Simulation summary

compound, symmetry, case, method, remark, result
ordered Mg₀.₅Zn₀.₅Te, R3̄m, -, rSCAN, doubtful: it includes the strain energy of another functional's geometry, formation energy per atom -0.56 eV atom⁻¹
ZrSiC₂, P6₃mc, -, AM05, -, effective mass of electrons 0.45 m_e
CoAuSn8, C222, -, MACE-MPA-0 (machine-learned potential), -, min. optical phonon freq. at Γ (imag. as negative) 39.76 cm⁻¹
ordered Ga₀.₇₅Al₀.₂₅, P4/mmm, -, DFT (r2SCAN), doubtful, average Fermi velocity 12.32 10⁵ m/s
AlInGa2Sb4, Pm, "+1.6% biaxial strain in the (001) plane, other dimensions held", DFT (PBEsol), -, theoretical band gap 0.00 eV
HfSnS₂Se₂, P3m1, -1.5% biaxial strain parallel to (0001), PET-MAD-S 1.6+D3(BJ) (machine-learned potential), -, volume per atom 23.9 Å³/atom
CrGaS₂I₂, -, 2D form, DFT (PBEsol), -, ⟨dNN⟩ 2.506 Å; vertical height h between the lowest and highest atoms 6.034 Å; a-axis length 3.693 Å; cell length b 4.735 Å; mean I-site bond distance (CN = 2) 2.712 Å
MoSnS₂Se₂, P3m1, -, rev-vdW-DF2, -, volume per atom 21.7 Å³/atom